Calculated properties

crystal	symmetry	method	maximum PM-phase persistent d-shell moment [Bohr magnetons]	largest instantaneous d-shell magnetic moment [Bohr magnetons]	quasiparticle mass enhancement
niobium oxide NbO	Pm-3m, No. 221	PBEsol+DMFT	0.106	1.582	1.134